{"compound": "amorphous SiO2 with 4.1 OH per nm²", "system": "loss peak (mostly the O-H stretch of OH bonded to Si) in the infrared difference spectrum (after less before, reacting groups only, field normal to the surface, 20 cm-1 line width) of the step O-H* + SiH3(NiPr2) → O-SiH3* + HNiPr2, 1.5 nm² cell", "method": "r²SCAN+rVV10", "remark": "such values missed their lab check in r2SCAN+rVV10; one small patch, and a learned potential made the glass; the product may have lower forms", "ν̃_harm [cm^-1]": 3850}
{"compound": "InGaZnO4", "space_group": "P2/m", "system": "N on O's site next to Si on Ga's site, Ga and Zn ordered in rows, charge +1, C1 symmetry, local vibrational mode: the 2nd highest of 4, shared by the defect's N and Si", "method": "r2SCAN", "remark": "its lab check passed, but had no case like this", "ν_harm [cm^-1]": 840, "wavenumber ν̃ in the harmonic approximation (Si-30 replacing Si-28 on the defect's Si site) [cm^-1]": 829, "harmonic wavenumber after ¹⁴N → ¹⁵N isotopic substitution at the defect N atom [cm^-1]": 833, "harmonic frequency ω with an O atom 1.67 Å away from the defect's Si labeled as ¹⁸O instead of ¹⁶O [cm^-1]": 830}
{"compound": "Si (silicon)", "system": "complex of an O interstitial and a substitutional Pt dopant (O_i–Pt_Si), charge -1, Cs symmetry, local vibrational mode: the highest of 2, an asymmetric Si-O-Si stretch", "method": "r2SCAN", "ν_harm [cm^-1]": 1115, "harmonic mode frequency ω (64-site supercell, Brillouin zone sampled at one point) [cm^-1]": 1108, "harmonic LVM frequency with the defect's ¹⁶O replaced by ¹⁸O [cm^-1]": 1064}
{"compound": "hydroxylated (001)-oriented monoclinic HfO2 surface with 7.6 × 10¹⁴ bridging OH/cm²", "system": "band of the bend of OH bonded to two Hf (the 3rd highest in wavenumber of 5 such; 4 modes per cell) at the reacting site after the step O-H* + HfCl4 → O-HfCl3* + HCl, 1.1 nm² surface cell", "method": "PBEsol", "remark": "such values missed their lab check in r2SCAN+rVV10; the product may have lower forms", "intensity-weighted band center in the harmonic approximation [cm^-1]": 769}
{"compound": "4H-SiC", "space_group": "P63mc", "system": "interstitial H next to interstitial H, 4H polytype, charge 0, C3v symmetry, local vibrational mode: the 3rd highest of 3, mainly a rattling of the whole H2 molecule", "method": "r2SCAN", "ν_harm [cm^-1]": 1015}
{"compound": "β-Si3N4(0001) with 6.0 NH2 and 6.0 NH per nm²", "system": "band of the C-H stretch of CH3 bonded to N (the higher in wavenumber of 2 such; 2 modes per cell) at the reacting site after the step N-H* + SiMe2(NMe2)2 → N-SiMe2(NMe2)* + HNMe2, 1.5 nm² cell", "method": "r²SCAN+rVV10", "remark": "such values missed their lab check in r2SCAN+rVV10; the product may have lower forms", "intensity-weighted band center in the harmonic approximation [cm^-1]": 2985, "anharmonic vibrational frequency in the Morse approximation [cm^-1]": 2854, "harmonic wavenumber with deuterium substituted for hydrogen [cm^-1]": 2204}
{"compound": "GaN (gallium nitride)", "system": "complex of a H interstitial and In substituting for Ga (H_i–In_Ga), charge +1, Cs symmetry, local vibrational mode: the 4th highest of 6, mostly of atoms other than the defect's H, in a phonon gap", "method": "r2SCAN", "remark": "its lab check passed, but had no case like this", "ν_harm [cm^-1]": 453, "ν̃_harm (¹⁴N → ¹⁵N at an N 1.03 Å from the defect H) [cm^-1]": 442}
{"compound": "α-Al2O3", "space_group": "R-3c", "system": "F on O's site next to N on O's site, charge 0, C1 symmetry, local vibrational mode: the only one", "method": "r2SCAN", "remark": "its lab check passed, but had no case like this", "ν_harm [cm^-1]": 935, "harmonic wavenumber after ¹⁴N → ¹⁵N isotopic substitution at the defect N atom [cm^-1]": 913}
{"compound": "Cu(111) (clean)", "system": "band of the antisymmetric C-H stretch of CH2 bonded to C and S (mixed with the antisymmetric C-H stretch of CH3 bonded to C; one mode per cell) at the reacting site after the step EtSH → SEt* + H* (EtSH dissociates at a bond to H), 0.9 nm² surface cell", "method": "PBEsol", "remark": "such values missed their lab check in r2SCAN+rVV10; the product may have lower forms", "ν̃_harm [cm^-1]": 3006}
{"compound": "bare Ru(0001)", "system": "band of the antisymmetric Ru-O stretch of O bonded to three Ru (4 modes per cell) at the reacting site after the step O2 → O* + O* (O2 dissociates at its O-O bond), 1.0 nm² cell", "method": "r²SCAN+rVV10", "remark": "such values missed their lab check in r2SCAN+rVV10; the product may have lower forms", "intensity-weighted band center in the harmonic approximation [cm^-1]": 428}
{"compound": "GaAs (gallium arsenide)", "system": "H interstitial (H_i), charge +1, C3v symmetry, local vibrational mode: the highest of 2, mainly a stretch of As-H", "method": "RPBE at r²SCAN's lattice", "remark": "rough, as the stretch pulls hard on its neighbours", "harmonic mode frequency ω (64-site supercell, Brillouin zone sampled at one point) [cm^-1]": 2055}
{"compound": "gaseous La(NH2)⁺", "system": "doublet, cation of: amidolanthanum", "method": "ωB97X-D3(BJ)", "harmonic frequency 1 of 6 (lowest to highest) [cm^-1]": 346, "harmonic frequency 2 of 6 (lowest to highest) [cm^-1]": 578, "harmonic frequency 3 of 6 (lowest to highest) [cm^-1]": 580, "harmonic frequency 4 of 6 (lowest to highest) [cm^-1]": 1532, "harmonic frequency 5 of 6 (lowest to highest) [cm^-1]": 3517, "harmonic frequency 6 of 6 (lowest to highest) [cm^-1]": 3604}
{"compound": "Ge(111), with one H on each top Ge atom", "system": "band of the antisymmetric Hf-Cl stretch of Cl bonded to Hf (2 modes per cell) at the reacting site after the step Ge-H* + HfCl4 → Ge-HfCl3* + HCl, 1.2 nm² cell", "method": "r²SCAN+rVV10", "remark": "the product may have lower forms", "intensity-weighted band center in the harmonic approximation [cm^-1]": 397}
{"compound": "gaseous AlH3⁻", "system": "doublet, anion of: aluminium trihydride", "method": "ωB97X-D3(BJ)", "harmonic frequency 1 of 6 (lowest to highest) [cm^-1]": 633, "harmonic frequency 2 of 6 (lowest to highest) [cm^-1]": 765, "harmonic frequency 3 of 6 (lowest to highest) [cm^-1]": 765, "harmonic frequency 4 of 6 (lowest to highest) [cm^-1]": 1694, "harmonic frequency 5 of 6 (lowest to highest) [cm^-1]": 1694, "harmonic frequency 6 of 6 (lowest to highest) [cm^-1]": 1713}
{"compound": "hydroxylated (-111)-oriented monoclinic ZrO2 surface with 4.5 × 10¹⁴ bridging OH/cm²", "system": "band of the bend of OH bonded to two Zr (the 3rd highest in wavenumber of 4 such; one mode per cell) at the reacting site after the step O-H* + MoO2Cl2 → O-MoO2Cl* + HCl, 1.3 nm² surface cell", "method": "PBEsol", "remark": "such values missed their lab check in r2SCAN+rVV10; the product may have lower forms", "ν̃_harm [cm^-1]": 678}